A-type lanthanum(III) oxide, F(O)–V(La) center, ground-state configuration in each charge state
functional: r2SCAN
remark: not checked against measurements
trace of the relaxation volume tensor for q = -2, EF at the VBM: 6.5 Å3
relaxation volume for q = -2, EF at the CBM: 5.9 Å3
slope of defect formation energy vs. (001) biaxial tensile strain, charge state -2, Fermi level at VBM: -126 meV/%
minimum ∂E_form/∂ε over orientations, uniaxial tension along [100] with lateral relaxation, charge state -2, Fermi level at Ev: -28 meV/%
strain coefficient of the formation energy (tension positive) for uniaxial loading along [100] with free lateral relaxation, most positive over orientations, charge -2, Fermi level at EV: -16 meV/%

cleavage of the Si–Br bond in Si(SiH3)3–Br (a cluster model of halogen-etched silicon) by NH3 in aqueous solution, with 3 extra explicit water molecules and 1 M etchant, via an associative route
functional: PBE0-D3(BJ)/SMD//B3LYP-D4
remark: this method missed its lab check; no saddle was found, so a constrained structure stands in for it
free energy of the second transition state (Si–Br bond breaking) relative to the isolated reactants at 25 °C: 30.9 kJ/mol

amorphous In-Ga-Zn oxide (In:Ga:Zn = 1:3:2), Zn atom (bonded to 3 O and 1 H; to 4 O without the defect; 1.77 Å from the defect) at an O vacancy holding one H (charge +1; as H on metal; the missing O was bonded to 2 Ga and 1 Zn; nearest metals Ga at 1.9 Å, Zn at 1.9 Å, Ga at 2.4 Å, Ga at 3.7 Å and Zn at 3.9 Å)
functional: HSE06 on r²SCAN geometries
remark: such values missed their lab check; a learned potential made the glass
electric quadrupole interaction constant C_Q(⁶⁷Zn): 13.0 MHz

ClF adsorbed on the hydroxylated α-Al2O3 (0001) surface (15.3 bridging OH nm⁻²), intact molecule, surface coverage 0.73 nm^-2
functional: r²SCAN+rVV10
minimum Cl-O distance between adsorbate Cl and surface O: 2.13 Å
closest H···Cl hydrogen-bonding contact, surface O-H as donor: 2.50 Å
largest Cl-F bond length change, adsorbed minus free molecule: 0.100 Å

elementary step acacH* → acac* + H* on the (111) surface of rhodium, Hacac: acetylacetone (enol), acac: acetylacetonate
functional: rev-vdW-DF2
remark: this method missed its lab check
ETS − EIS, with the adsorbed reactant as initial state: 0.77 eV
Ea,app (from the gas-phase reactant): -0.81 eV

RuF4 adsorbed on CsCl-type RuSi(110) with Ru/Si termination
functional: rev-vdW-DF2
zero-point energy change on adsorption (ΔZPE): 0.02 eV
q_ads (Bader): -2.29 e
change in work function due to adsorption of one adsorbate per 0.97 nm²: 0.04 eV
highest unscaled harmonic adsorbate frequency ω_max: 400 cm^-1

amorphous In-Ga-Zn oxide (In:Ga:Zn = 1:1:2), Zn atom (neighbours O at 1.93, 1.98, 2.00 and 2.02 Å; nearest metal In at 2.99 Å; 2.81 Å from the defect) at interstitial H (charge +1; as a hydroxyl; nearest metals Zn at 2.6 Å, In at 2.6 Å, In at 2.8 Å, Zn at 2.8 Å and Ga at 3.0 Å)
functional: LAK on r²SCAN geometries
remark: such values missed their lab check; a learned potential made the glass
electric quadrupole interaction constant C_Q(⁶⁷Zn): 27.8 MHz
EFG tensor asymmetry: 0.30

diamond cubic Si (Fd-3m), Ru on Si's site, neutral
functional: r2SCAN
isotropic on-site force constant of Ru: 17.5 eV/Å²

adsorbate-free Mo (110) facet, surface Mo atom (bonded to 10 Mo, and to O and Mo of the adsorbate; level with the adsorbate-free surface's top heavy atom) beside reacted MoOCl4 (split into ClMoO (on Mo) and 3 × Cl (on Mo)), areal coverage of 0.89 per square nanometer
functional: r²SCAN ΔSCF on r²SCAN+rVV10 geometries
remark: its lab check passed, but had no case like this; other products may be lower
molybdenum 3d5/2 electron binding energy below the Fermi level after calibration against a single experimental peak: 227.74 eV
molybdenum 3d5/2 core-electron binding energy shift (ΔCEBE) from the same level in the substrate: -0.16 eV
Mo 3d5/2 CLS in the initial-state approximation, relative to the substrate peak: -0.21 eV
relaxation contribution to the Mo 3d5/2 chemical shift with respect to the substrate peak: 0.05 eV

gaseous TiH3Cl, name: chlorotrihydridotitanium
functional: binary-encounter-Bethe (BEB) theory on Hartree-Fock orbitals with an ωB97M-V threshold
remark: not checked against measurements; Hartree-Fock's electronic state may differ from DFT's
12 eV total electron ionisation (EI) cross-section: 0.0857 Å²
15 eV total electron ionisation (EI) cross-section: 1.10 Å²
20 eV total electron ionisation (EI) cross-section: 3.27 Å²
30 eV total electron ionisation (EI) cross-section: 5.86 Å²
50 eV total electron ionisation (EI) cross-section: 7.69 Å²
70 eV total electron ionisation (EI) cross-section: 7.99 Å²

gaseous ScBr3⁻, doublet, anion of: scandium tribromide
functional: ωB97X-D3(BJ)
central atom–ligand distance d(Sc–Br): 2.543 Å
∠Br–Sc–Br: 120 degrees

wurtzite Al0.75Sc0.25N with Ga on 8.33% of the cation sites, (0001) film at -2% biaxial strain, one quasi-random Al32Sc12Ga4N48 cell
functional: PBEsol
remark: the same calculation in r2SCAN+rVV10 missed its lab check
ε∞,⊥: 5.28
ε∞ parallel to c: 5.52